DFT results

Sr5In (space group Pnma); DFT (r2SCAN); net moment 0.14 μB/atom
MgTi36InSi16N18 (space group No. 6); DFT (r2SCAN); bulk modulus 187 GPa
Ba3Y2Ag2O5Te2 (space group No. 36); DFT (r2SCAN); static permittivity 25.3
polycarbon monofluoride (CF) (space group No. 186); r2SCAN+rVV10, averaged at 300 K; mean hole mass 1.07 mₑ
Ba28In24OSe19 (001) surface (space group No. 8); DFT (r2SCAN); adsorption energy of whole H2 in r2SCAN -0.09 eV
LaMnTi2O6 (100) surface (space group No. 137); DFT (r2SCAN); surface energy 1.31 J/m2
AgPO3 (space group P21/c), (101) surface; DFT (r2SCAN); ionization energy 6.20 eV
Ca4PtGe3 (space group No. 44); DFT (r2SCAN); density 4.82 g/cm³; energy above competing phases 26 meV/atom; cohesive energy 4.03 eV/atom; states at Fermi level 0.34 per eV per atom
B9C2N9 (space group No. 160); G0W0 from r2SCAN; calculated least direct gap by G0W0 with spin-orbit coupling 7.80 eV; calculated excess of the least direct gap over the band gap by G0W0 with spin-orbit coupling 1.97 eV
La16TbIr15O48 (space group No. 1); r2SCANh; energy above competing phases 64 meV/atom
La3Si2O (110) surface (space group No. 15); DFT (r2SCAN); work function 1.90 eV
Sn4Os3O14 (space group No. 65); DFT (r2SCAN); energy of formation -1.49 eV/atom
TiNb10VB24 (0001) surface (space group No. 187); DFT (r2SCAN); surface energy 3.06 J/m2
molybdenum diboride (MoB2) (space group No. 166); DFT (r2SCAN); shear modulus 229 GPa; Young's modulus 546 GPa; vs experimental value: MoB2 (phase not stated): Young's modulus 569 GPa
Ir4SnSb3 (space group No. 59); DFT (r2SCAN); shear modulus 70 GPa; Young's modulus 186 GPa
MnFeRh2 (111) surface (space group No. 225); DFT (r2SCAN); surface energy 2.50 J/m2
VW2ReO12 (space group P-1); DFT (r2SCAN); mean surface energy of the equilibrium shape 0.44 J/m²; share of the equilibrium shape on its main form of face 31 %; flatness of the equilibrium shape 1.25; elongation of the equilibrium shape 1.38; sphericity of the equilibrium shape 0.84; formation energy of a 5 nm particle -2.095 eV per atom
BiB7O12 (space group No. 1); DFT (r2SCAN); density 3.40 g/cm³; energy above competing phases 46 meV/atom; cohesive energy 6.37 eV/atom
K2NaAlAs2 (space group Ibam); r2SCAN+rVV10; energy of formation -0.73 eV/atom
Zn5SeS4 (space group I-4m2); DFT (r2SCAN); bulk modulus 76 GPa
Zr13Pd11Cu2Pb13 (space group No. 146), neutral missing zirconium atom (V(Zr)), at the Zr-rich extreme; DFT (r2SCAN); defect formation energy 1.05 eV
Ir3B (space group No. 194); DFT (r2SCAN); net moment 0.00 μB/atom
Ba2Sr2GeTe2 (space group I-4); r2SCAN+rVV10; calculated band gap 0.97 eV
Hf7Pd35Te12 (001) surface (space group No. 139); DFT (r2SCAN) (remark: on (001), next to Te); barrier to splitting adsorbed H2S in r2SCAN 1.94 eV; barrier to splitting gaseous H2S in r2SCAN 1.84 eV; energy of H2S's fragments side by side in r2SCAN 1.60 eV; transition-state energy for splitting H2S in r2SCAN 1.84 eV